{"formula": "hydroxylated m-HfO2(-111) (2.3 terminal OH/nm², 2.3 bridging OH/nm²)", "case": "reaction O-[C3H9Si]* + HfCl4 → O-HfCl3* + [C3H9Si]Cl at a full inhibitor layer of (dimethylamino)trimethylsilane (bound by SiMe3(NMe2) + H* → SiC3H9* + C2H7N; 3.1 per nm²), less one molecule per cell,, supercell area 1.31 nm², p_gas = 10 Pa", "xc": "transition-state theory on rev-vdW-DF2//r2SCAN+rVV10", "remark": "not checked against measurements; the reference layer relaxed to a lower form; with estimated vibrations", "log10(net TOF / s⁻¹) at 150 °C, without competing reactions": -2.8, "log10(net TOF / s⁻¹) at 250 °C, without competing reactions": 0.2, "log10(net TOF / s⁻¹) at 350 °C, without competing reactions": 2.2}